First-principles data

Calculations on Ba₂TlNbO₆ (R3̄) with LDA yield an average electron effective mass of 0.35 mₑ.
With LDA, we obtain for CsRbSn₂O₃ (R3̄m) a Debye characteristic temperature from elastic data of 249.1 K.
With PBEsol, we obtain for La2HfSn2 (Immm) an enthalpy of formation of -0.6 eV atom⁻¹.
With PBEsol, we obtain for Ca₅Au₄In (P4/mmm) a computed VBM–CBM gap of 0.0 eV.